Calculated properties

r2SCAN-D4//ωB97X-D3(BJ) gives gaseous AlF(OH)2 (name: fluorodihydroxoaluminium) (remark: not checked against measurements) a vertical ionisation energy (VIE) of 11.58 eV, an adiabatic ionisation potential (AIP) of 10.98 eV, an adiabatic EA of 0.42 eV and a vertical detachment energy of the anion of 1.39 eV.
B2GP-PLYP-D3(BJ)//ωB97X-D3(BJ) predicts that gaseous WCp(CO)2 (name: dicarbonyl(cyclopentadienyl)tungsten) (remark: not checked against measurements; a ground state's spin is unsure) has a vertical ionisation energy (VIE) of 7.13 eV, an electron affinity at the fixed neutral geometry of 1.61 eV, an adiabatic EA of 1.82 eV and a vertical detachment energy of the anion of 1.97 eV.
r2SCAN-D4//ωB97X-D3(BJ) predicts that gaseous [LiI]2 (name: lithium iodide dimer) (remark: not checked against measurements) has a vertical ionisation energy (VIE) of 8.68 eV, an adiabatic ionization energy (rearranged cation) of 8.17 eV, an electron affinity at the fixed neutral geometry of 0.28 eV, an adiabatic electron affinity (anion optimises to a rearranged structure) of 0.44 eV and an anion vertical detachment energy (after anion rearrangement) of 1.53 eV.
B2GP-PLYP-D3(BJ)//ωB97X-D3(BJ) predicts that gaseous BMe2(AsH3) (name: (arsine)dimethylboron) (remark: not checked against measurements; the neutral has a lower form) has a vertical ionisation energy (VIE) of 5.77 eV, an adiabatic ionisation potential (AIP) of 5.29 eV and an adiabatic electron affinity (anion optimises to a rearranged structure) of 3.40 eV.
PBE0-D3(BJ)//ωB97X-D3(BJ) predicts that gaseous TeO2(OH)2 (name: dihydroxodioxotellurium) (remark: not checked against measurements) has a vertical ionisation energy (VIE) of 11.45 eV, an adiabatic ionisation potential (AIP) of 10.84 eV, an electron affinity at the fixed neutral geometry of 1.18 eV, an adiabatic EA of 2.41 eV and a vertical detachment energy of the anion of 3.82 eV.
B2GP-PLYP-D3(BJ)//ωB97X-D3(BJ) predicts that gaseous YH2(NH2) (name: amidodihydridoyttrium) (remark: not checked against measurements) has a vertical ionisation energy (VIE) of 8.96 eV, an adiabatic ionization energy (rearranged cation) of 6.82 eV, an electron affinity at the fixed neutral geometry of 0.29 eV, an adiabatic EA of 0.59 eV and a vertical detachment energy of the anion of 0.73 eV.
ωB97M-V//ωB97X-D3(BJ) gives gaseous SiH(OH)2 (name: hydridodihydroxosilicon) (remark: not checked against measurements) a vertical ionisation energy (VIE) of 8.01 eV, an adiabatic ionisation potential (AIP) of 6.71 eV, an electron affinity at the fixed neutral geometry of 0.49 eV, an adiabatic EA of 1.21 eV and a vertical detachment energy of the anion of 1.91 eV.
r2SCAN-D4//ωB97X-D3(BJ) predicts that gaseous AlH2(SMe) (name: dihydrido(methanethiolato)aluminium) (remark: not checked against measurements) has a vertical ionisation energy (VIE) of 9.37 eV, an adiabatic ionisation potential (AIP) of 8.94 eV, an adiabatic EA of 0.55 eV and a vertical detachment energy of the anion of 1.32 eV.
r2SCAN-D4//ωB97X-D3(BJ) predicts that gaseous RhCl(PF3)2 (name: chlorobis(trifluorophosphine)rhodium) (remark: not checked against measurements) has a vertical ionisation energy (VIE) of 9.15 eV, an adiabatic ionisation potential (AIP) of 8.89 eV, an electron affinity at the fixed neutral geometry of 1.78 eV, an adiabatic EA of 2.61 eV and a vertical detachment energy of the anion of 3.19 eV.
r2SCAN-D4//ωB97X-D3(BJ) gives gaseous Ga(NCO)2 (name: bis(isocyanato)gallium) (remark: not checked against measurements) a vertical ionisation energy (VIE) of 9.02 eV, an adiabatic ionisation potential (AIP) of 8.17 eV, an electron affinity at the fixed neutral geometry of 2.37 eV, an adiabatic EA of 3.03 eV and a vertical detachment energy of the anion of 3.62 eV.
B2GP-PLYP-D3(BJ)//ωB97X-D3(BJ) gives gaseous GaH3(OMe2) (name: (dimethyl ether)trihydridogallium) (remark: not checked against measurements) a vertical ionisation energy (VIE) of 9.98 eV and an adiabatic ionisation potential (AIP) of 8.82 eV.
CCSD(T)//ωB97X-D3(BJ) gives gaseous HfBr (name: hafnium monobromide) (remark: not checked against measurements; includes a large, rough spin-orbit shift) a vertical ionisation energy (VIE) of 7.11 eV and an adiabatic ionisation potential (AIP) of 7.01 eV.